isolated slab with 8 metal-atom layers built from bulk ferroelectric Pca21 HfO2 in the (011) orientation, polar axis c, with 2 H2O taken up on each face per 37 Å² cell; r2SCAN+rVV10 (remark: not checked against measurements); cation layer 1 effective coordination number (layers numbered from the +P face): 6.3; cation layer 2 effective coordination number (layers numbered from the +P face): 6.9; cation layer 3 effective coordination number (layers numbered from the +P face): 6.4; cation layer 4 effective coordination number (layers numbered from the +P face): 6.5; cation layer 5 effective coordination number (layers numbered from the +P face): 6.4; cation layer 6 effective coordination number (layers numbered from the +P face): 6.7